{"formula": "ScWO4", "sg": "Cmmm", "xc": "r2SCAN+U", "effective mass of electrons [mₑ]": 1.30}
{"formula": "C11H11FO2", "sg": "P21", "xc": "r2SCAN+rVV10", "effective mass of electrons [mₑ]": 8.20}